Computed values

According to LDA, the (110) surface of TiAuZn2 (F-43m) (6.6 Å film) has a work function of 4.69 eV.
According to r2SCAN, Pt substituting for Pd in ScPdAg (I4mm) (1 in 9) has a substitution energy of -0.59 eV.
At the PBEsol level, a (010) slab of WInO4 (P21/c) (7.2 Å film) shows a work function of 5.45 eV.
At the r2SCAN-L level, Ge substituting for Cu (site 1 of 2) in Cu3AsS4 (I-42m) (1 in 12) shows a mean density of states in a window of roughly ±0.4 eV centred on E_F of 0.331 states/eV per atom.
According to r2SCAN, a (101) slab of RhGa4 (P-421c) (7.9 Å film) has a mean nearest-neighbour distance of 2.495 angstrom, a film thickness (nucleus to nucleus) of 6.277 angstrom and a minimum atomic pair distance r_min of 2.419 angstrom.
At the BLYP level, a (110) slab of ZrTi3V2C6 (C2/m) (8.7 Å film) shows a mean density of states in a window of roughly ±0.2 eV centred on E_F of 0.378 states/eV per atom.
At the PBEsol level, a substitutional ruthenium impurity at the gallium site (RuGa) in tetragonal AGS (1 in 10) shows a total spin moment per cell of 1 μB and a largest local magnetic moment (spin contribution) of 0.477 μB.
At the HSE06 level, a (001) slab of Ba2TaO4 (I4/mmm) (13.3 Å film) shows a mean density of states in a window of roughly ±0.2 eV centred on E_F of 0.256 states/eV per atom.